First-principles data

| compound | space group | functional | remark | m<sub>e</sub>* [m_e] |
|---|---|---|---|---|
| Na2AcBiSe4 | P2/m | SOGGA11 | - | 0.33 |
| Rb2PdF3Cl | Amm2 | r2SCAN meta-GGA | doubtful | 2.11 |
| K<sub>3</sub>Lu<sub>3</sub>SeS<sub>5</sub> | P31m | r2SCAN+D3(BJ) | - | 0.57 |
| Ca<sub>2</sub>ZnTe<sub>3</sub> | P-3m1 | r2SCAN+D4 | - | 0.37 |
| CaBiO<sub>3</sub> | R3 | GGA-PBEsol | doubtful | 5.56 |
| SrCaBiI | R3m | HSE06 hybrid DFT | - | 0.19 |
| LaAlIn2O6 | R-3 | GGA-PBEsol | - | 0.38 |
| Be<sub>2</sub>Zn<sub>2</sub>TeS<sub>3</sub> | Cm | r2SCAN meta-GGA | doubtful | 0.28 |
| NaFeI<sub>4</sub> | I-4 | GGA-PBEsol | not the ground state | 2.04 |
| BaSrBiAsO<sub>6</sub> | R3 | r2SCAN meta-GGA | - | 0.35 |
| Cs<sub>2</sub>TiIBr<sub>4</sub>Cl | I4mm | r2SCAN meta-GGA | doubtful | 2.62 |
| Ba2CaGeTe4 | P2/m | GGA-PBEsol | doubtful | 0.40 |
| Cs<sub>2</sub>NiBr<sub>5</sub> | I4mm | HSE06 hybrid DFT | - | 1.84 |
| CdZn<sub>2</sub>Te<sub>3</sub> | C222<sub>1</sub> | GGA-PBEsol | - | 0.07 |
| BaAuSi<sub>2</sub>P<sub>3</sub> | P2<sub>1</sub>/m | r2SCAN meta-GGA | - | 0.49 |
| Ca<sub>2</sub>SCl<sub>2</sub> | P-3m1 | r2SCAN+D3(BJ) | - | 0.65 |